Computed values

According to RPBE, the (111) surface of Ti2Co21B6 in Fm-3m (remark: on the Co side of (111), nearest to Co) has a dissociative adsorption barrier of gas-phase H2 (RPBE) of 0.20 eV.
At the RPBE level, the (121) surface of Mn2Ga3 in P4/m (remark: on (121), next to Mn) shows a dissociative adsorption barrier of gas-phase H2 (RPBE) of 0.27 eV, a RPBE energy of the H2 dissociation transition state relative to the gas-phase molecule and clean surface of 0.27 eV and a RPBE energy of H2 fragments coadsorbed on neighboring sites of -0.19 eV.
According to RPBE, a (101) slab of NiIrGe2 in Pmn21 (remark: on the second side of (101), next to Ir and Ni) has a dissociative adsorption barrier of gas-phase H2 (RPBE) of 0.29 eV, a RPBE energy of the H2 dissociation transition state relative to the gas-phase molecule and clean surface of 0.29 eV and a RPBE energy of H2 fragments coadsorbed on neighboring sites of 0.24 eV.
According to RPBE, a (0001) slab of Ca3Cu2Al7 in R-3m (remark: on (0001), next to Al and Ca) has a dissociative adsorption barrier of gas-phase H2 (RPBE) of 0.70 eV, a RPBE energy of the H2 dissociation transition state relative to the gas-phase molecule and clean surface of 0.70 eV and a RPBE energy of H2 fragments coadsorbed on neighboring sites of -0.17 eV.